Simulation summary

r²SCAN+rVV10 run on a-GeSe2, reaction Ge-Se + HCl → Ge-Cl + H-Se of one molecule with one Ge-Se bond, with the unreacted molecule near a typical 2.35 Å bond between the Ge to be attacked (4 Se neighbors) and the leaving Se (2 Ge neighbors, bond angle 107°) (remark: a learned potential made the glass) finished: net atomic charge on the attacked Ge (Bader) = 0.98 e, net atomic charge of the leaving Se from Bader analysis = -0.46 e, net atomic charge of the molecule's Cl from Bader analysis = -0.39 e, Bader charge q(H) of the transferred atom = 0.32 e
r²SCAN+rVV10 run on a-GeSe, reaction Ge-Se + HCl → Ge-Cl + H-Se of one molecule with one Ge-Se bond, at one 2.41 Å bond picked for a low transition state, with the attacked Ge bonded to 1 Se and 3 Ge, and the leaving Se to 2 Ge at an angle of 113° to the bond, at the transition state (remark: a learned potential made the glass; the attacked bond doesn't fully break) finished: net atomic charge on the attacked Ge (Bader) = 0.48 e, net atomic charge of the leaving Se from Bader analysis = -0.34 e, net atomic charge of the molecule's Cl from Bader analysis = -0.65 e, Bader charge q(H) of the transferred atom = 0.11 e